Calculated properties

1. orthorhombic FeNbO$_4$ in Cmmm, no. 65, spins antiparallel between neighbouring (001) planes: GGA-PBEsol crystallographic density D$_x$ 5.401 g/cm^3, ⟨d$_{NN}$⟩ 1.978 Å
2. trigonal AlN$_3$Sc$_2$ in P$\bar{3}$m1, no. 164, uniaxial ε_[0001] = +1.6%, ε$_⊥$ = 0: GGA-PBEsol ⟨d$_{NN}$⟩ 2.166 Å, d$_{min}$(Al–first shell) 2.114 Å, distance from aluminum to the furthest atom in its first coordination sphere 2.114 Å
3. tetragonal Si$_2$Th$_3$ in P4/mbm, no. 127, (100) biaxial strain, ε = +2%: SevenNet-l3i5 (machine-learned potential) minimum optical phonon frequency ω$_{min}$ at the Γ point (imaginary modes negative) 54.78 1/cm
4. tetragonal AuSi$_3$Sr in I4mm, no. 107, (001) biaxial strain, ε = +1.5%: GGA-PBEsol (remark: without LO-TO splitting) maximum zone-center phonon frequency (no LO-TO splitting) 357 1/cm
5. trigonal CdSSeZn in P3m1, no. 156, +3.6% uniaxial strain parallel to [0001]: Stillinger-Weber (force field) E$_{strain}$ 9.709 meV/atom, uniaxial stress (+ tensile, − compressive) 3.694 GPa
6. ZnO in F-43m, -4.5% biaxial strain in the (110) plane: GGA-PBEsol (remark: doubtful) static relative permittivity 10.7; vs experimental value: unstrained ZnO (wurtzite, P63mc): static permittivity = 8.5 (298 K)
7. GeSi3 in R3m, +3% biaxial strain in the (0001) plane: GGA-PBE atomic volume 22.3 Å³/atom
8. tetragonal Co$_7$Fe$_8$Ni in P4/mmm, no. 123, 3 GPa: GGA-PBE unit cell dimension a 2.833 Å, lattice parameter c 22.61 Å, crystallographic density D$_x$ 8.401 g/cm^3, ⟨d$_{NN}$⟩ 2.449 Å, d$_{min}$(Co–first shell) 2.438 Å, distance from cobalt to the furthest atom in its first coordination sphere 2.455 Å